Calculated properties

Crystal & Space group & System & Theory & Remark & Result \\
\hline
PtY$_2$Te & No. 160 & - & LDA & - & volume 25.8 Å³/atom \\
Al$_2$In$_2$N$_3$As & No. 35 & on the lattice of Ga2Al2N3As & PBEsol & - & lowest optical phonon at the zone centre (negative if imaginary) 80.35 cm⁻¹ \\
Ni$_3$PtGe$_2$Si$_2$ & No. 38 & - & BLYP & doubtful: it includes the strain energy of another functional's geometry & energy of formation -0.08 eV/atom \\
PtPdBa$_2$H$_8$ & No. 12 & - & BLYP & - & theoretical band gap 2.33 eV \\